{"formula": "bcc W Σ7(321)[-111] symmetric tilt GB with O solute", "case": "solute in interstitial positions, 1.06 per nm² of boundary area", "xc": "DFT-r2SCAN", "shortest O-W contact [Å]": 2.03, "oxygen solute charge by Bader partitioning [e]": -1.26, "GB expansion along the plane normal, referenced to the clean GB [Å]": 0.08}